Simulation summary

Within r²SCAN+rVV10, NaZn4As3 (R-3m) is found to have a shear modulus of 31 GPa and a Young's modulus of 78 GPa.

Within DFT (r2SCAN), ZrAl3-type Pd₃Tl is found to have a shear modulus of 46 GPa and a Young's modulus of 126 GPa.